Computed values

[LAK on r²SCAN geometries] a-In-Zn-O (cation ratio In:Zn = 2:1), O atom (of a hydroxyl; neighbours In at 2.14 Å (which has 5 O), In at 2.24 Å (6 O); H at 0.992 Å; 0.99 Å from the defect) at two interstitial H from a split H2 (charge 0; as one H on metal and a hydroxyl; the metals nearest to either H are Zn at 1.6 Å, Zn at 1.7 Å, In at 2.6 Å, Zn at 2.6 Å and In at 2.6 Å) (remark: such values missed their lab check; a learned potential made the glass; the sign means little, as η is near 1): ¹⁷O NMR quadrupolar coupling parameter C_Q = 4.94 MHz, asymmetry parameter of the nuclear quadrupole interaction = 0.90
[DFT (r2SCAN)] amorphous Ga-Zn oxide (Ga:Zn = 5:1), O atom (bonded to 1 Ga and 2 Zn at 1.82 to 1.94 Å), defect-free, quenched sample 6 (remark: such values missed their lab check; a learned potential made the glass): ¹⁷O NMR quadrupolar coupling parameter C_Q = 4.94 MHz, asymmetry parameter of the nuclear quadrupole interaction = 0.74